1. Ag2PbSnS2Se2 (C2): SevenNet-0 (machine-learned potential) shear modulus (Hill average) 8.19 GPa, Young's modulus (Hill average) 21.60 GPa, highest zone-centre vibration of the computed cell 281.6 cm⁻¹, Poisson's ratio (Hill average) 0.319, longitudinal speed of sound in a polycrystal 2.292 km/s, transverse speed of sound in a polycrystal 1.182 km/s